Relaxed structures from a DFT study of the gas-phase reaction Ru(C2H5)Cp(CO)2 + C6H5OH → Ru(OC6H5)Cp(CO)2 + C2H6; second reactant: a molecular model of a phenolic hydroxyl, surface modeled: an oxidised carbon mask, or a resist

They can include metastable forms and fragments. Learned potentials proposed many of the starting structures.

A free molecule (13 C, 10 H, 3 O and 1 Ru atoms, singlet), relaxed in ωB97X-D3(BJ):
27
pbc="F F F"
Ru 0.095 -0.393 -1.646
C -1.816 0.73 -1.326
H -1.888 1.704 -0.846
C -1.623 0.48 -2.734
H -1.524 1.236 -3.512
C -1.62 -0.926 -2.93
H -1.508 -1.436 -3.887
C -1.803 -1.563 -1.649
H -1.861 -2.633 -1.459
C -1.931 -0.528 -0.679
H -2.006 -0.675 0.399
C 1.298 -1.602 -2.465
O 1.984 -2.346 -2.99
C 1.288 1.045 -1.897
O 1.967 1.942 -2.094
O 0.963 -0.965 0.114
C 0.918 -0.25 1.237
C 1.317 -0.9 2.43
H 1.637 -1.942 2.36
C 1.305 -0.233 3.649
H 1.621 -0.764 4.552
C 0.896 1.105 3.734
H 0.888 1.627 4.694
C 0.504 1.755 2.567
H 0.186 2.803 2.606
C 0.509 1.095 1.334
H 0.201 1.634 0.437

The reactants' complex (15 C, 16 H, 3 O and 1 Ru atoms, singlet), relaxed in ωB97X-D3(BJ):
35
pbc="F F F"
Ru -0.35 0.244 -1.811
C 1.703 -0.203 -1.448
H 2.365 0.595 -1.822
H 1.823 -0.206 -0.353
C 2.162 -1.544 -2.02
H 1.583 -2.387 -1.611
H 2.053 -1.578 -3.116
H 3.226 -1.74 -1.792
C -2.286 -0.855 -2.148
H -2.794 -0.867 -3.112
C -1.281 -1.79 -1.718
H -0.921 -2.65 -2.279
C -0.897 -1.424 -0.391
H -0.145 -1.919 0.222
C -1.624 -0.264 -0.018
H -1.553 0.255 0.937
C -2.496 0.084 -1.108
H -3.2 0.916 -1.125
C 0.069 2.009 -1.385
O 0.324 3.088 -1.089
C 0.145 0.482 -3.589
O 0.446 0.605 -4.69
O 1.727 -1.138 2.17
H 2.395 -0.805 1.558
C 0.857 -0.13 2.488
C 1.006 1.174 2.006
H 1.847 1.426 1.353
C 0.068 2.149 2.349
H 0.186 3.163 1.957
C -1.014 1.835 3.173
H -1.746 2.602 3.44
C -1.148 0.53 3.659
H -1.99 0.272 4.308
C -0.221 -0.453 3.32
H -0.318 -1.478 3.685

An intermediate (15 C, 16 H, 3 O and 1 Ru atoms, singlet), relaxed in ωB97X-D3(BJ):
35
pbc="F F F"
Ru -0.673 0.044 -1.443
C 1.874 -0.174 -1.73
H 1.763 0.436 -2.634
H 2.637 0.296 -1.093
C 2.21 -1.632 -1.992
H 2.245 -2.169 -1.033
H 1.477 -2.116 -2.656
H 3.2 -1.713 -2.467
C -0.865 -1.469 0.186
H 0.046 -1.742 0.736
C -1.684 -0.354 0.494
H -1.572 0.289 1.369
C -2.64 -0.203 -0.577
H -3.429 0.546 -0.636
C -2.419 -1.262 -1.514
H -2.992 -1.431 -2.426
C -1.303 -2.033 -1.062
H -0.886 -2.913 -1.549
C -0.667 0.202 -3.338
O -0.733 0.247 -4.475
C -0.587 1.947 -1.181
O -0.619 3.071 -1.03
O 1.834 -0.769 1.127
H 1.078 -0.084 -0.896
C 1.202 0.087 1.848
C 0.447 -0.297 3.008
H 0.522 -1.34 3.332
C -0.367 0.6 3.688
H -0.937 0.251 4.557
C -0.48 1.939 3.282
H -1.122 2.64 3.823
C 0.3 2.365 2.2
H 0.266 3.417 1.89
C 1.125 1.48 1.508
H 1.748 1.842 0.683

An intermediate (15 C, 16 H, 3 O and 1 Ru atoms, singlet), relaxed in ωB97X-D3(BJ):
35
pbc="F F F"
Ru -0.167 1.085 1.643
C 2.189 0.056 1.287
H 3.127 0.602 1.102
H 2.059 0.013 2.374
C 2.186 -1.325 0.644
H 1.248 -1.858 0.86
H 2.286 -1.256 -0.449
H 3.021 -1.932 1.029
C -0.574 -0.215 3.421
H -0.172 -1.218 3.559
C 0.019 1.017 3.901
H 0.956 1.106 4.452
C -0.828 2.081 3.541
H -0.659 3.137 3.754
C -1.937 1.535 2.788
H -2.785 2.09 2.392
C -1.791 0.11 2.779
H -2.45 -0.584 2.259
C -0.812 0.14 -0.047
O -1.813 -0.515 -0.199
C -0.062 2.65 0.627
O -0.066 3.643 0.054
O 0.077 0.307 -1.126
H 1.459 0.732 0.742
C -0.188 -0.336 -2.329
C -0.344 0.455 -3.466
H -0.312 1.543 -3.363
C -0.531 -0.155 -4.708
H -0.65 0.465 -5.602
C -0.569 -1.546 -4.809
H -0.719 -2.023 -5.782
C -0.416 -2.328 -3.661
H -0.448 -3.419 -3.734
C -0.223 -1.728 -2.417
H -0.107 -2.33 -1.514
